DFT results

- BaZrV2O8 (P-3m1): HSE06+BSE binding energy of the first direct exciton 1.162 eV, lowest dipole-allowed exciton energy 3.598 eV, BSE refractive index at 589 nm 2.063
- RbAsS2 (Cc), -1% biaxial strain in the (010) plane: HSE06+BSE binding energy of the first direct exciton 0.973 eV, lowest dipole-allowed exciton energy 1.888 eV
- LiLuC2O6 (R-3), +1.6% uniaxial deformation along [0001]: HSE06+BSE (remark: doubtful) binding energy of the first direct exciton 2.603 eV, lowest dipole-allowed exciton energy 5.378 eV, BSE refractive index at 589 nm 1.813
- bromellite (BeO): HSE06+BSE binding energy of the first direct exciton 0.651 eV, lowest dipole-allowed exciton energy 8.882 eV, BSE refractive index at 589 nm 1.767 [measured: exciton binding energy = 175 meV (wurtzite), refractive index = 1.72 (hexagonal, at 589 nm)]